Calculated properties

Formula & Case & Functional & Remark & Result \\
\hline
amorphous InGaZnO$_{4}$ & Ga atom (with a share of the trapped electrons; neighbours O at 1.87, 1.88 and 1.93 Å; nearest metal In at 2.66 Å; 2.78 Å from the defect) at interstitial H (charge -1; as a hydroxyl; nearest metals Zn at 2.4 Å, Zn at 2.4 Å, Zn at 2.5 Å, In at 2.7 Å and Ga at 2.8 Å) & r²SCAN ΔSCF & not checked against measurements; a learned potential made the glass; metals trap two of the electrons, and in HSE06 such forms are almost never as stable as charge +1; includes a lasting rearrangement of the glass; without the cell's charged background, about 0.2 eV higher per unit of positive charge & Ga 2p chemical shift in binding energy, referenced to the average of all Ga sites in the defect-free film -0.19 eV \\
amorphous SiO2 with 4.1 OH per nm² & AlCl3 adsorbed on a full inhibitor layer of (dimethylamino)trimethylsilane (bound by SiMe3(NMe2) + H* → SiC3H9* + C2H7N; 2.8 per nm²), less one molecule per cell,, 1.45 nm² cell & HSE06-D3(BJ)//r²SCAN+rVV10 & not checked against measurements; one patch of a glass that a learned potential made; the slab has a lower form & adsorption energy for molecular (undissociated) adsorption, negative if favourable -1.53 eV \\